Simulation summary

[GGA-PBEsol] MgCdHgS3 (P-4m2): electron band mass = 0.13 mₑ
[GGA-PBEsol] ordered Ga0.75Al0.25As0.25Sb0.25P0.5 (No. 25) (remark: doubtful): electron band mass = 0.11 mₑ
[LDA] lithium copper scandium telluride (LiCuSc2Te4) (No. 121): electron band mass = 1.09 mₑ
[r²SCAN] K2LiAgThO4 (Cm): electron band mass = 0.80 mₑ
[r²SCAN] potassium dichloroiodate (No. 166): electron band mass = 1.11 mₑ
[HISS] Hf2HgI2Br2 (No. 12) (remark: doubtful): electron band mass = 0.56 mₑ
[GGA-PBEsol] ordered Mg0.5Zn0.5Se0.75Te0.25 (No. 5): electron band mass = 0.14 mₑ
[GGA-PBEsol] ordered ZnSe0.125Te0.875 (No. 115): electron band mass = 0.09 mₑ